Computed values

[PET-OMAD-S (machine-learned potential)] TiW2C2 [Immm]: lowest zone-center optical phonon frequency (negative if imaginary) = 135.8 cm⁻¹
[MACE-MPA-0 (machine-learned potential)] Ge4AsP3 [#107], under an applied pressure of 9 GPa: lowest zone-center optical phonon frequency (negative if imaginary) = 81.61 cm⁻¹
[PET-MAD-S 1.6 (machine-learned potential)] niobium metal (Nb) [#70], under an applied pressure of 6 GPa: lowest zone-center optical phonon frequency (negative if imaginary) = 14.04 cm⁻¹
[PBEsol] Cs2HgGeS4 [C2]: lowest zone-center optical phonon frequency (negative if imaginary) = 33.94 cm⁻¹, average high-frequency dielectric constant = 5.201, directionally averaged long-wavelength refractive index = 2.281